DFT results

Calculations on Ag2Pd5Sb (space group I4/mmm) with PET-OMat-S (machine-learned potential) yield a min. optical phonon freq. at Γ (imag. as negative) of 83.22 cm⁻¹. Calculations on CO2 (carbon dioxide) (space group Pnma) with DFT-LDA yield a min. optical phonon freq. at Γ (imag. as negative) of 77.21 cm⁻¹.